DFT results

crystal	space group	functional	result
ULi2Rb2Se4	C2/m	r²SCAN+rVV10	band center ε_4p − E_VBM of occupied Se states -2.14 eV
Fe2Tl2Br7	Cm	r²SCAN+U+rVV10	band center ε_4p − E_VBM of occupied Br states -1.66 eV
C8H10Cl3PTi	P-1	r²SCAN+rVV10	band center ε_3p − E_VBM of occupied Cl states -2.47 eV
PaNaK2Te4	P2/m	r²SCAN+rVV10	band center ε_5s − E_VBM of occupied Te states -9.84 eV; occupation n_5p per Te atom 4.7; band center ε_5p − E_VBM of occupied Te states -1.39 eV
Sn3Fr2Te5	C2/m	r²SCAN+rVV10	band center ε_5p − E_VBM of occupied Te states -2.05 eV
Pb4Te3I2	C2/m	r²SCAN+rVV10	band center ε_5p − E_VBM of occupied Te states -1.87 eV; occupation n_5p per I atom 5.3; band center ε_5p − E_VBM of occupied I states -2.39 eV
tetragonal PbCsBr3	-	r²SCAN+rVV10	band center ε_4p − E_VBM of occupied Br states -2.30 eV
CuCeBaSe3	Cmcm	r²SCAN+rVV10	band center ε_3d − E_VBM of occupied Cu states -2.58 eV; occupation n_4p per Se atom 4.9; band center ε_4p − E_VBM of occupied Se states -3.31 eV
Mn2BiKCl8	P-1	r²SCAN+U+rVV10	band center ε_3d − E_VBM of occupied Mn states -2.86 eV; occupation n_3p per Cl atom 5.6; band center ε_3p − E_VBM of occupied Cl states -2.14 eV
Tl5Br4Cl	Immm	r²SCAN+rVV10	band center ε_3p − E_VBM of occupied Cl states -2.40 eV
PuAg2KCl6	R-3	r²SCAN+U	band center ε_5f − E_VBM of occupied Pu states -0.63 eV; occupation n_3p per Cl atom 5.5; band center ε_3p − E_VBM of occupied Cl states -2.94 eV
Sn2BeMgAs4	I-4	r²SCAN+rVV10	band center ε_4p − E_VBM of occupied As states -2.51 eV